Computed values

crystal, system, functional, remark, result
(0001) face of beta-Si₃N₄ carrying 6.0 NH₂ and 6.0 NH groups per square nanometer, "etch step (*N)SiF3 + H2S(g) → *NH + SiF3(SH)(g) (H2S breaking the last Si-N back bond; once the site has reacted with 2 HF; the site also has a dative bond), 1.50 nm² cell", rev-vdW-DF2//r²SCAN+rVV10, r2SCAN+rVV10 missed its lab check on barriers; other bonds change too; the reference surface relaxed to a lower form, "activation energy from the adsorbed state 1.12 eV; ΔETS vs. isolated reactants 0.79 eV; Ea,rev (from adsorbed products) 1.20 eV; largest forward energy span between any two states of the reaction profile, including desorption 1.12 eV"
α-cristobalite SiO₂(101) surface with 4.9 single silanol groups/nm², "reaction O-AlEt2* + H2O2 → O-AlEt(OOH)* + C2H6 (co-reactant's ligand exchange; following O-H* + AlEt3 → O-AlEt2* + C2H6; the grafted Al is bonded to one O and one OH of the surface), 1.63 nm² cell", HSE06-D3(BJ)//r²SCAN+rVV10, r2SCAN+rVV10 missed its lab check on barriers, "activation energy from the adsorbed state 0.83 eV; ΔETS (vs. separated reactants) -0.06 eV; activation barrier for the reverse reaction, starting from the adsorbed products 1.22 eV"
ZnSnO₃ in non-crystalline form, "reaction Zn-O + H2 → Zn-H + H-O of one molecule with one Zn-O bond, at the bond with the lowest transition state found", rev-vdW-DF2 on r²SCAN+rVV10 geometries, "barely checked against measurements; a learned potential made the glass; probably about 0.2 eV too low, to judge by coupled cluster on molecules; the search is unsure in glasses with a metal; reducing the cations instead may be far more favourable; the molecule may have easier ways to react", barrier to reaction from the molecule's energetically most favourable state beside the bond 0.31 eV
"SH,H-co-terminated Ge(100)-(2×1), one SH and one H per dimer, with same-side placement of every SH in the row", "etch step (*Ge)2(*GeH)Ge(SH) + HCl(g) → (*Ge)2GeCl(SH) + *GeH2 (HCl breaking the Ge-Ge dimer bond), at a site where one Ge atom starts bonded to S at 2.26, Ge at 2.45, Ge at 2.46, Ge at 2.50 Å, 1.28 nm² cell", RPBE//r²SCAN+rVV10, r2SCAN+rVV10 missed its lab check on barriers; a lower path may exist, activation energy from the adsorbed state 1.59 eV; ΔETS (relative to the separated reactants) 1.59 eV; reverse barrier 1.18 eV
"hydroxylated monoclinic HfO2(001), with 7.6 bridging OH per nm²", "reaction O-H* + SiH2(NEt2)2 → O-SiH2(NEt2)* + HNEt2 (first ligand exchange), 1.06 nm² cell", rev-vdW-DF2//r²SCAN+rVV10, r2SCAN+rVV10 missed its lab check on barriers; crowded by its periodic images, forward activation energy Ea (from the initial state) 0.07 eV; ΔETS (vs. separated reactants) -0.96 eV; reverse barrier (from the adsorbed state) 0.36 eV
amorphous InGaZnO₄ surface with 6.9 OH groups per square nanometer, "reaction O-H* + Sn(iPr)(NMe2)3 → O-Sn(iPr)(NMe2)2* + HNMe2 (first ligand exchange), 1.16 nm² cell", r²SCAN+rVV10, this method missed its lab check on barriers; a barrierless path may exist; one patch of a glass that a learned potential made, "activation energy from the adsorbed state 0.13 eV; ΔETS (vs. separated reactants) -1.58 eV; activation barrier for the reverse reaction, starting from the adsorbed products 0.78 eV; maximum rise in energy from any state to a later one on the full reaction and desorption profile 0.57 eV"
α-AlF₃(01-12) with an added AlF₃ monomer, "ligand transfer F* + Ga(NMe2)3 → NMe2* + GaF(NMe2)2, which hands NMe2 to the added Al atom (originally bonded to 5 F), 1.92 nm² cell", ωB97M-V//r²SCAN+rVV10, r2SCAN+rVV10 missed its lab check on barriers; a higher saddle may lie on the way; the saddle may be that of another motion, activation energy from the adsorbed state 1.63 eV; ΔETS (relative to the separated reactants) -0.71 eV; reverse activation barrier relative to the adsorbed products 1.53 eV
bare In0.5Ga0.5As(110), "etch step *GaBr2 + HBr(g) → *GaBr2-Br + H (on 1 As), where Br is shared with In (HBr splitting its H-Br bond; once the site has reacted with 2 HBr), 1.46 nm² cell", rev-vdW-DF2//r²SCAN+rVV10, not checked against measurements; the alloy is an ordered stand-in; the molecule first splits at other atoms, "reaction barrier with an intermediate as the reference 0.93 eV; ΔETS vs. isolated reactants -0.18 eV; Ea,rev (from an intermediate) 1.16 eV"
Si₀.₅Ge₀.₅(100)(2×1) with two Cl per dimer (one on each atom), "etch step (*Ge)GeCl3 → *GeCl + GeCl2(g) (GeCl2 leaving; once the site has reacted with 2 HCl), at the Ge that starts bonded to Cl at 2.15, Cl at 2.15, Cl at 2.16 and Ge at 2.49 Å, whose 2.15 Å bond breaks, whose 2.49 Å bond breaks, 1.22 nm² cell", HSE06-D3(BJ)//r²SCAN+rVV10, r2SCAN+rVV10 missed its lab check on barriers; includes the strain of a crowded layer; one random arrangement of the alloy, activation barrier 1.06 eV
clean InAs(001)-β2(2×4), "reaction SiH4(g) → SiH3* + H* (dissociative adsorption) at the two atoms of one dimer (bare As and bare As), the dimer is a top one, 2.96 nm² cell", HSE06-D3(BJ)//r²SCAN+rVV10, r2SCAN+rVV10 missed its lab check on barriers, activation energy from the adsorbed state 1.80 eV; energy of the transition state above the separated reactants 1.37 eV; reverse barrier 1.34 eV; overall kinetic barrier (largest cumulative energy climb between any state and a later one) 1.80 eV
hydroxylated α-Al₂O₃(0001) (15.3 bridging OH nm⁻²), "reaction O-H* + AsCl3 → O-AsCl2* + HCl (first ligand exchange), 1.37 nm² cell", r²SCAN+rVV10, this method missed its lab check on barriers, "activation energy from the adsorbed state 0.42 eV; ΔETS (vs. separated reactants) -0.40 eV; activation barrier for the reverse reaction, starting from the adsorbed products 0.49 eV; maximum rise in energy from any state to a later one on the full reaction and desorption profile 0.58 eV"
SrTiO₃ in non-crystalline form, "reaction Sr-O + H2 → Sr-H + H-O of one molecule with one Sr-O bond, at the bond with the lowest transition state found", r²SCAN on r²SCAN+rVV10 geometries, "barely checked against measurements; a learned potential made the glass; probably about 0.2 eV too low, to judge by coupled cluster on molecules; the search is unsure in glasses with a metal; reducing the cations instead may be far more favourable; the attacked bond doesn't fully break; includes the molecule's move from another atom, where it may react more easily", barrier to reaction from the molecule's energetically most favourable state beside the bond 0.25 eV
"fluorinated bixbyite In2O3(111), with 3.4 F per nm²", "ligand transfer F* + HCl → Cl* + HF, which hands Cl to a top In atom (originally bonded to 3 O and 3 F), 1.78 nm² cell", rev-vdW-DF2//r²SCAN+rVV10, r2SCAN+rVV10 missed its lab check on barriers; a barrierless path may exist; the reagent may bind far more strongly at the surface's O, "activation energy from the adsorbed state 0.36 eV; effective activation energy Ea,eff (largest uphill climb from any state to a later one, desorption included) 0.91 eV"
uncovered Ir(111) surface, "reaction Cu(acac)2 → Cu(acac)* + acac* (dissociative adsorption), 1.02 nm² cell", RPBE//r²SCAN+rVV10, r2SCAN+rVV10 missed its lab check on barriers; a higher saddle may lie on the way; a lower path may exist; crowded by its periodic images; the saddle covers only a later part of the step, activation energy from the adsorbed state -0.14 eV
"Si(100)-(2×1), with one H on each dimer atom", "reaction Si-H* + Si3H8 → Si-SiH2(SiH3)* + SiH4 (ligand exchange on a hydrogen-ended surface), 1.18 nm² cell", r²SCAN+rVV10, not checked against measurements, "activation energy from the adsorbed state 2.24 eV; ΔETS (vs. separated reactants) 1.79 eV; activation barrier for the reverse reaction, starting from the adsorbed products 2.34 eV; maximum rise in energy from any state to a later one on the full reaction and desorption profile 2.24 eV"
"a-Si₂N₂O with coverages of 1.7 nm⁻² for NH₂, 3.4 nm⁻² for OH and 3.4 nm⁻² for NH", "etch step (*N)(*O)2Si(OH) + H2O(g) → (*O)2Si(OH)2 + *NH (H2O breaking the Si-N back bond), at the Si that starts bonded to O at 1.62, O at 1.63, O at 1.63 and N at 1.71 Å, whose 1.71 Å bond breaks, 1.18 nm² cell", RPBE//r²SCAN+rVV10, "r2SCAN+rVV10 missed its lab check on barriers; a higher saddle may lie on the way; its edge-sharing tetrahedra may be unusually reactive; one patch of a glass that a learned potential made; one site of one small amorphous model; the surface is metastable, as it has a lower form", activation energy from the adsorbed state 1.67 eV; ΔETS vs. isolated reactants 1.24 eV; reverse barrier 0.79 eV
otherwise clean GaAs(001)-β2(2×4), "reaction C(CH3)3* → H* + CH2C(CH3)2(g) (β-hydride elimination; the group's β H atom goes to the Ga atom that bore the alkyl) at a threefold atom at the trench's edge and the dimer atom that it bears (Ga-C(CH3)3 and bare As), 2.55 nm² cell", RPBE//r²SCAN+rVV10, not checked against measurements, "reaction barrier 0.92 eV; Ea,rev (from adsorbed products) 0.23 eV; maximum uphill energy along the full pathway through desorption, from any state to any later one 0.92 eV"
(NH₂ + H)/AlN(10-10) at a coverage of one NH₂ on each surface Al and one H on each surface N, "reaction N-H* + N-Ti(NH2)3* → (N)2Ti(NH2)2* + NH3 (condensation; following N-H* + TiCl4 → N-TiCl3* + HCl and then N-TiCl3* + NH3 → N-TiCl2(NH2)* + HCl and then N-TiCl2(NH2)* + NH3 → N-TiCl(NH2)2* + HCl and then N-TiCl(NH2)2* + NH3 → N-Ti(NH2)3* + HCl; the grafted Ti is bonded to one NH and one NH2 of the surface), 0.93 nm² cell", RPBE//r²SCAN+rVV10, not checked against measurements, "energy barrier 0.72 eV; activation barrier for the reverse reaction, starting from the adsorbed products 0.59 eV"
otherwise adsorbate-free InN(10-10) surface, "reaction In(CH3)2* + H* → InCH3* + CH4(g) (elimination from an adsorbed fragment; the group's CH3 leaves with the other site's H) at two bonded surface atoms (In-H and N-In(CH3)2), 1.61 nm² cell", RPBE//r²SCAN+rVV10, not checked against measurements; a lower path may exist; the surface rearranged as it relaxed, "Ea (relative to the path's starting point) 1.35 eV; Ea,rev (from adsorbed products) 1.83 eV"
GeS₂ in non-crystalline form, "reaction S-S + HCl → S-Cl + H-S of one molecule with one S-S bond, at the bond with the lowest transition state found", PBE0-D3(BJ) on r²SCAN+rVV10 geometries, "barely checked against measurements; a learned potential made the glass; probably about 0.2 eV too low, to judge by coupled cluster on molecules; the molecule may have easier ways to react; a higher saddle may lie on the way", barrier to reaction from the molecule's energetically most favourable state beside the bond 1.41 eV
amorphous Ta₂O₅ with a surface OH concentration of 4.7 per nm², "reaction O-H* + O-HfCl3* → (O)2HfCl2* + HCl (later ligand exchange; following O-H* + HfCl4 → O-HfCl3* + HCl; the grafted Hf is bonded to two O and one OH of the surface), 1.27 nm² cell", HSE06-D3(BJ)//r²SCAN+rVV10, r2SCAN+rVV10 missed its lab check on barriers; may be largely strain; one patch of a glass that a learned potential made, "reaction barrier 1.01 eV; Ea,rev (from an intermediate) 0.23 eV; maximum uphill energy along the full pathway through desorption, from any state to any later one 1.13 eV"
(001)-oriented SnF₄ surface, "ligand transfer F* + BCl3 → Cl* + BFCl2, which hands Cl to a top Sn atom (originally bonded to 6 F; already with 1 Cl in place of as many F), 1.65 nm² cell", r²SCAN+rVV10, this method missed its lab check on barriers, activation energy from the adsorbed state 0.78 eV; ΔETS (relative to the separated reactants) 0.49 eV; reverse activation barrier relative to the adsorbed products 0.13 eV
clean Si₀.₇₅Ge₀.₂₅(001)-(2×1) at the in-plane lattice constant of Si (−1.0% strain), "reaction Bi (adatom) + Si (top layer) → Bi (top layer) + Si (adatom) (an adatom's exchange into the top layer), 2.36 nm² cell", RPBE//r²SCAN+rVV10, not checked against measurements; one random arrangement of the alloy, reaction barrier 1.28 eV; reverse barrier 1.24 eV
fluorinated monoclinic ZrO₂(-111) surface at a F coverage of 18.0 nm⁻², "ligand transfer F* + AlCl2(CH3) → Cl* + AlFCl(CH3), which hands Cl to a top Zr atom (originally bonded to 5 F and 3 O), 1.33 nm² cell", HSE06-D3(BJ)//r²SCAN+rVV10, "r2SCAN+rVV10 missed its lab check on barriers; a higher saddle may lie on the way; the barrier may be largely the molecule's release from another site; the starting site has a lower form; the surface is metastable, as it has a lower form", activation energy from the adsorbed state 0.57 eV; ΔETS (relative to the separated reactants) -1.01 eV; reverse activation barrier relative to the adsorbed products 0.53 eV
Na₂Si₂O₅ in non-crystalline form, "reaction Si-O + HF → Si-F + H-O of one molecule with one Si-O bond, at one 1.61 Å bond picked as typical, with the attacked Si bonded to 4 O, and the leaving O to 2 Si at an angle of 162° to the bond", PBE0-D3(BJ) on r²SCAN+rVV10 geometries, "barely checked against measurements; a learned potential made the glass; other bonds change too; probably about 0.2 eV too low, to judge by coupled cluster on molecules; the search is unsure in glasses with a metal; includes the molecule's move from another atom, where it may react more easily; leaves out any barrier to the bond's final parting; a higher saddle may lie on the way", barrier to reaction from the molecule's energetically most favourable state beside the bond 0.99 eV
clean MgO(100), "reaction AlMe3 → AlMe2* + Me* (dissociative adsorption), 1.41 nm² cell", HSE06-D3(BJ)//r²SCAN+rVV10, r2SCAN+rVV10 missed its lab check on barriers, activation energy from the adsorbed state 2.13 eV; energy of the transition state above the separated reactants -0.18 eV; reverse barrier 0.06 eV
clean InP(111)A-2×2, "reaction Si2H6(g) → SiH3* + SiH3* (dissociative adsorption; SiH3 goes to the In atom and SiH3 to the P atom) at two bonded surface atoms (bare In and bare P), 1.80 nm² cell", ωB97M-V//r²SCAN+rVV10, r2SCAN+rVV10 missed its lab check on barriers, activation energy from the adsorbed state 1.58 eV; energy of the transition state above the separated reactants 1.08 eV; reverse barrier 1.66 eV; overall kinetic barrier (largest cumulative energy climb between any state and a later one) 1.58 eV
hydroxylated rutile-phase SnO₂(110) bearing 4.7 terminal and 4.7 bridging OH groups per nm², "reaction O-H* + InMe2(dmp) → O-InMe(dmp)* + CH4 (first ligand exchange; dmp = 3-dimethylaminopropyl), 1.29 nm² cell", rev-vdW-DF2//r²SCAN+rVV10, r2SCAN+rVV10 missed its lab check on barriers; a barrierless path may exist; a higher saddle may lie on the way; other bonds change too; sensitive to the slab's thickness, "activation energy from the adsorbed state 0.31 eV; energy of the transition state above the separated reactants -0.20 eV; Ea,rev (from adsorbed products) 1.67 eV; maximum uphill energy along the full pathway through desorption, from any state to any later one 0.31 eV"
CuCl(110), "ligand transfer Cl* + Al(CH3)3 → CH3* + AlCl(CH3)2, which hands CH3 to a top Cu atom (originally bonded to 3 Cl), 1.60 nm² cell", ωB97M-V//r²SCAN+rVV10, "r2SCAN+rVV10 missed its lab check on barriers; no saddle was found; the product has a lower form; the whole slab distorted, so it may not be the real surface", activation energy from the adsorbed state 1.74 eV
Hf₂Si₂O₅N₂ in non-crystalline form, "reaction Si-N + HBr → Si-Br + H-N of one molecule with one Si-N bond, at one 1.75 Å bond picked for a low transition state and as typical, with the attacked Si bonded to 2 O and 2 N, and the leaving N to 3 Si at angles of 110° and 120° to the bond", rev-vdW-DF2 on r²SCAN+rVV10 geometries, "barely checked against measurements; a learned potential made the glass; other bonds change too; probably about 0.2 eV too low, to judge by coupled cluster on molecules; the search is unsure in glasses with a metal; includes the molecule's move from another atom, where it may react more easily; the attacked bond doesn't fully break; a higher saddle may lie on the way", barrier to reaction from the molecule's energetically most favourable state beside the bond 0.38 eV
clean Si(001)-2×1 at an in-plane strain of +1.5%, "reaction Sn (adatom) + Si (top layer) → Sn (top layer) + Si (adatom) (an adatom's exchange into the top layer), 2.44 nm² cell", HSE06-D3(BJ)//r²SCAN+rVV10, not checked against measurements; a higher saddle may lie on the way; its electronic state is in doubt, reaction barrier 1.29 eV; reverse barrier 1.09 eV